[DFT (r2SCAN)] Rb2Ag(BF4)F2 (P1): minimum boron–fluorine bond distance d_min = 1.40 Å, minimum silver–fluorine bond distance d_min = 2.11 Å, minimum rubidium–fluorine bond distance d_min = 2.76 Å
[r²SCAN+rVV10] C19H11NO3 (P-1, no. 2): mean Bader charge on carbon atoms = 0.18 e, mean Bader charge on hydrogen atoms = 0.13 e, mean Bader charge on oxygen atoms = -1.19 e, mean Bader charge on nitrogen atoms = -1.23 e